r2SCAN+U predicts that Cu2ScCrO4 (space group P-3m1, no. 164) (temperature: 300 K) has a κ_L along a of 28 W m-1 K-1, a b-direction phonon thermal conductivity k_ph of 28 W m-1 K-1 and a lattice thermal conductivity κ_l in the c direction of 42 W m-1 K-1.
r2SCAN and r2SCAN+rVV10 predicts that KLaSiSe4 (space group P21, no. 4) (remark: signs depend on the cell's orientation) has a linear EO (Pockels) coefficient r32 of 1.53 pm/V, a linear EO (Pockels) coefficient r12 of 1.28 pm/V, a linear EO (Pockels) coefficient r22 of -0.82 pm/V, a linear EO (Pockels) coefficient r52 of -0.65 pm/V, a linear EO (Pockels) coefficient r61 of 0.63 pm/V and a linear EO (Pockels) coefficient r43 of 0.45 pm/V.